First-principles data

Formula & Symmetry & Case & Theory & Remark & Result \\
\hline
InGaZnO4 & P2/m & S on O's site, Ga and Zn ordered in rows, charge 0, on the O site with 1 Ga at 1.94 Å and 3 In at 2.21 to 2.23 Å, atom: O with 2 Ga at 1.92 to 1.93 Å and 2 Zn at 2.03 Å, 4.2 Å from the defect & r²SCAN ΔSCF & such values missed their lab check & O 1s binding energy shift with respect to the corresponding site in the pristine bulk 0.27 eV; O 1s BE shift referenced to the mean over O sites in the pristine host 0.34 eV; initial-state component of the oxygen 1s XPS chemical shift, referenced to the same crystallographic site in the defect-free host 0.23 eV; final-state relaxation contribution to the O 1s BE shift from the perfect-lattice value at the same site 0.04 eV \\
monoclinic HfO2 & P21/c & vacancy of Hf next to interstitial H, charge -1, atom: O with 1 O at 1.48 Å and 2 Hf at 2.14 to 2.15 Å, 2.1 Å from the defect & PBEsol ΔSCF on r²SCAN geometries & such values missed their lab check & O 1s binding energy shift with respect to the corresponding site in the pristine bulk 1.88 eV; O 1s BE shift referenced to the mean over O sites in the pristine host 1.64 eV \\
a-SiO2/(010) β-Ga2O3 heterostructure & - & O atom (bonded to 2 Si at 1.59 to 1.61 Å with an angle of 156°; 1.6 Å into the amorphous SiO2 from the interface) in a stack & r²SCAN ΔSCF on HSE06 geometries & atoms' shifts narrowly missed their lab check; one small model of the interface; includes this model's interface dipole & shift in the oxygen 1s binding energy from its average in the interior of the beta-Ga2O3 1.28 eV \\
Al2O3 on InGa3Zn2O8 (both amorphous) & - & O atom (bonded to 3 Al at 1.75 to 1.97 Å; 5.6 Å into the amorphous Al2O3 from the interface) in a stack & r²SCAN ΔSCF on HSE06 geometries & atoms' shifts narrowly missed their lab check; one small model of the interface; includes this model's interface dipole & O 1s binding energy shift relative to the average inside the amorphous InGa3Zn2O8 0.22 eV \\
SiO2 on Si(111) & - & O atom (bonded to 2 Si at 1.59 to 1.78 Å with an angle of 120°; 2.3 Å from the defect's centre; 5.8 Å into the amorphous SiO2 from the interface) at interstitial H (charge -1; 6.0 Å into the amorphous SiO2 from the interface) in a stack & HSE06 ΔSCF & atoms' shifts narrowly missed their lab check; one small model of the interface & XPS binding-energy shift of O 1s from the same atom's defect-free value -2.57 eV \\
TiN(001)/a-Al2O3/TiN(001) (+5.2 O/nm²) & - & O atom (bonded to 4 Al at 1.79 to 2.16 Å; 3.9 Å into the amorphous Al2O3 from the electrode's outer plane) in a stack & r²SCAN ΔSCF & atoms' shifts narrowly missed their lab check; one small model of the interface; the stack has a lower, rebuilt form; the shift's zero is unsure by a few tenths of an eV & O 1s XPS chemical shift referenced to the average binding energy of amorphous Al2O3 sites 3 to 5.5 Å from the metal 1.02 eV \\
alpha-Al2O3 & R-3c & (C(Al) + H(i)) complex, charge +2, atom: O with 1 C at 1.29 Å and 2 Al at 1.98 to 1.99 Å, 1.3 Å from the defect & HSE06 ΔSCF on r²SCAN geometries & such values missed their lab check & O 1s binding energy shift with respect to the pristine bulk 3.40 eV \\
amorphous Ga-Zn oxide (Ga:Zn = 1:2) & - & O atom (neighbours Ga at 1.87 Å (which has 4 O), Zn at 1.95 Å (4 O), Zn at 2.01 Å (4 O), Zn at 2.05 Å (4 O)), defect-free, quenched sample 1 & r²SCAN ΔSCF & not checked against measurements; a learned potential made the glass & O 1s XPS binding energy shift vs. the mean over O atoms in the defect-free film 0.46 eV \\
amorphous indium gallium zinc oxide with an atomic ratio of In:Ga:Zn = 1:3:2 & - & hydroxyl's O at interstitial H (charge -1; with two electrons trapped on metals) & r²SCAN ΔSCF & a learned potential made the glass; without the cell's charged background, about 0.2 eV higher per unit of positive charge; some sites may ionize in a larger cell; some sites include a lasting rearrangement of the glass; most sites are probably less stable than at charge +1 & average O 1s binding energy shift of 21 sites with respect to the O average in the defect-free film 0.86 eV; XPS binding-energy shift of O 1s from the oxygen average in the defect-free film (lowest value among 21 sites) -0.20 eV; shift in O 1s core-electron binding energy (ΔCEBE) from the O average of the film without defects, maximum of 21 sites 1.62 eV; ΔEB(O 1s) averaged over the 7 sites with a first coordination shell of 1 Ga and 1 Zn, measured from the mean O value in the film without defects 0.90 eV; site-averaged O 1s CLS in 1 In + 1 Ga + 1 Zn coordination (3 sites, site BE minus mean O BE in the defect-free film) 0.22 eV \\
rutile GeO2 & P42/mnm & H(i) defect, charge +1, atom: O with 1 H at 0.99 Å and 3 Ge at 2.01 to 2.06 Å, 1.0 Å from the defect & HSE06 ΔSCF on r²SCAN geometries & such values missed their lab check & O 1s binding energy shift with respect to the pristine bulk 2.27 eV \\
amorphous indium gallium zinc oxide with an atomic ratio of In:Ga:Zn = 3:1:1 & - & O atom (neighbours Ga at 1.83 Å (which has 4 O), Zn at 1.86 Å (4 O), In at 2.04 Å (5 O); 3.11 Å from the defect) at an O vacancy (charge 0; the missing O was bonded to 1 In and 3 Zn; nearest metals In at 1.2 Å, Zn at 2.0 Å, Zn at 2.4 Å, Zn at 2.8 Å and Zn at 3.3 Å) & HSE06 ΔSCF on r²SCAN geometries & not checked against measurements; a learned potential made the glass & O 1s XPS binding energy shift vs. the mean over O atoms in the defect-free film -0.07 eV \\
Si2N2O & Cmc21 & C(N) defect, charge -1, atom: O with 2 Si at 1.60 to 1.65 Å, 2.8 Å from the defect & PBEsol ΔSCF on r²SCAN geometries & such values missed their lab check & O 1s binding energy shift with respect to the pristine bulk -0.96 eV \\
SiO2/Si0.75Ge0.25(001) strained to Si & - & O atom (bonded to 2 Si at 1.60 to 1.64 Å with an angle of 146°; 3.2 Å from the defect's centre; 0.8 Å into the amorphous SiO2 from the interface) at a Si dangling bond (backed by two Si and one Ge, a model of the Pb1 centre) (charge -1; 0.7 Å into the Si0.75Ge0.25 from the interface) in a stack & HSE06 ΔSCF & atoms' shifts narrowly missed their lab check; one small model of the interface; the alloy is an ordered stand-in & O 1s binding energy shift relative to the average inside the defect-free amorphous SiO2 -1.39 eV \\
amorphous In-Ga-Zn oxide (In:Ga:Zn = 2:1:1) & - & O atom (neighbours Ga at 1.80 Å (which has 4 O), Zn at 1.91 Å (4 O), In at 2.19 Å (5 O); 2.47 Å from the defect) at interstitial H (charge -1; as H on metal; nearest metals In at 1.8 Å, Zn at 2.0 Å, In at 2.8 Å, In at 2.9 Å and Ga at 2.9 Å) & HSE06 ΔSCF on r²SCAN geometries & not checked against measurements; a learned potential made the glass; usually not the lowest form at this charge; without the cell's charged background, about 0.2 eV higher per unit of positive charge & O 1s XPS binding energy shift vs. the mean over O atoms in the defect-free film -0.43 eV \\
amorphous HfO2 on amorphous InGaZnO4 & - & O atom (bonded to 1 In at 2.14 Å and 3 Hf at 2.21 to 2.40 Å; 1.5 Å into the amorphous HfO2 from the interface) in a stack & HSE06 ΔSCF & atoms' shifts narrowly missed their lab check; one small model of the interface; the band offset between the layers probably has the wrong sign & O 1s binding energy shift relative to the average inside the amorphous InGaZnO4 -0.04 eV \\
amorphous indium gallium zinc oxide with an atomic ratio of In:Ga:Zn = 1:1:2 & - & O atom (neighbours Ga at 1.86 Å (which has 4 O), Zn at 1.93 Å (4 O), Zn at 1.98 Å (4 O), Zn at 2.27 Å (4 O); 2.73 Å from the defect) at an O vacancy (charge 0; the missing O was bonded to 1 Ga and 2 Zn; nearest metals Ga at 1.5 Å, Zn at 1.6 Å, Zn at 1.7 Å, Zn at 3.2 Å and Ga at 3.3 Å) & HSE06 ΔSCF on r²SCAN geometries & not checked against measurements; a learned potential made the glass & O 1s XPS binding energy shift vs. the mean over O atoms in the defect-free film 0.16 eV \\
amorphous SiO2 surface with OH at an areal density of 4.1 nm⁻² & - & O atom (in a molecule with no bond to the surface; bonded to C; one of 2 alike) of intact adsorbed CoCp(CO)2, coverage 0.69 per nm² & PBEsol ΔSCF on r²SCAN+rVV10 geometries & not checked against measurements; one small patch, and a learned potential made the glass; the surface is metastable, as it has a lower form & core-level O 1s binding-energy shift (relative to O bonded to C in gaseous CoCp(CO)2) -0.32 eV \\
m-HfO2(001) on a-SiO2 & - & O atom (bonded to 3 Hf at 2.02 to 2.18 Å; 2.5 Å from the defect's centre; 3.2 Å into the monoclinic HfO2 from the interface) at an O vacancy (charge 0; 1.8 Å into the monoclinic HfO2 from the interface) in a stack & HSE06 ΔSCF & atoms' shifts narrowly missed their lab check; one small model of the interface & XPS binding-energy shift of O 1s from the same atom's defect-free value 0.09 eV \\
β-Ga2O3 & - & (N(O) + Ga(i)) complex, charge 0, on the O site with 3 Ga at 1.84 to 1.94 Å, atom: O with 3 Ga at 1.81 to 1.88 Å, 1.9 Å from the defect & r²SCAN ΔSCF & such values missed their lab check & O 1s binding energy shift with respect to the corresponding site in the pristine bulk -0.55 eV; O 1s BE shift referenced to the mean over O sites in the pristine host -0.43 eV; initial-state component of the oxygen 1s XPS chemical shift, referenced to the same crystallographic site in the defect-free host -0.46 eV; final-state relaxation contribution to the O 1s BE shift from the perfect-lattice value at the same site -0.09 eV \\
monoclinic HfO2(010) between W(110) electrodes with 5.6 more O per nm² & - & O atom (bonded to 2 Hf at 2.02 to 2.05 Å and 1 W at 2.05 Å; 1.9 Å into the monoclinic HfO2(010) from the electrode's outer plane) in a stack & LAK ΔSCF on r²SCAN geometries & atoms' shifts narrowly missed their lab check; one small model of the interface; the shift's zero is unsure by a few tenths of an eV & O 1s XPS chemical shift referenced to the average binding energy of sites 3 to 5.5 Å from the metal in monoclinic HfO2(010) -0.31 eV \\
amorphous In-Ga-Zn oxide (In:Ga:Zn = 1:1:4) & - & O atom (of those within 4 Å) whose 1s level changes most at interstitial H (charge -1) & LAK ΔSCF on r²SCAN geometries & not checked against measurements; a learned potential made the glass; without the cell's charged background, about 0.2 eV higher per unit of positive charge; some sites include a lasting rearrangement of the glass; most sites probably have a lower form & average O 1s binding energy shift of 16 sites with respect to the O average in the defect-free film -0.39 eV; XPS binding-energy shift of O 1s from the oxygen average in the defect-free film (lowest value among 16 sites) -1.09 eV; shift in O 1s core-electron binding energy (ΔCEBE) from the O average of the film without defects, maximum of 16 sites 0.86 eV; ΔEB(O 1s) averaged over the 3 sites with a first coordination shell of 1 In and 2 Zn, measured from the mean O value in the film without defects -0.93 eV; ΔEB(O 1s) averaged over the 3 sites with a first coordination shell of 1 In and 3 Zn, measured from the mean O value in the film without defects -0.61 eV \\
amorphous indium gallium zinc oxide with an atomic ratio of In:Ga:Zn = 1:4:1 & - & O atom (of a hydroxyl; neighbours Ga at 1.94 Å (which has 5 O), In at 2.09 Å (5 O); H at 0.987 Å; 0.99 Å from the defect) at interstitial H (charge +1; as a hydroxyl; nearest metals Ga at 2.4 Å, Ga at 2.6 Å, In at 2.6 Å, Ga at 2.8 Å and Ga at 2.9 Å) & LAK ΔSCF on r²SCAN geometries & a learned potential made the glass; includes a lasting rearrangement of the glass; without the cell's charged background, about 0.2 eV higher per unit of positive charge & O 1s XPS binding energy shift vs. the mean over O atoms in the defect-free film 0.95 eV \\
ordered Hf0.5Zr0.5O2 & Pc & (V(O) + V(O)) complex, polar orthorhombic phase, Hf and Zr in alternate (001) planes, charge 0, on the O site with 2 Hf at 2.12 to 2.24 Å and 2 Zr at 2.15 to 2.26 Å, atom: O with 2 Hf at 2.10 to 2.17 Å and 2 Zr at 2.16 to 2.33 Å, 2.4 Å from the defect & HSE06 ΔSCF on r²SCAN geometries & such values missed their lab check & O 1s binding energy shift with respect to the corresponding site in the pristine bulk 0.07 eV; O 1s BE shift referenced to the mean over O sites in the pristine host 0.32 eV \\
amorphous In-Ga oxide (In:Ga = 3:1) & - & O atom (neighbours Ga at 1.88 Å (which has 4 O), In at 2.06 Å (6 O), In at 2.10 Å (5 O)), defect-free, quenched sample 4 & r²SCAN ΔSCF & not checked against measurements; a learned potential made the glass & O 1s XPS binding energy shift vs. the mean over O atoms in the defect-free film 0.43 eV \\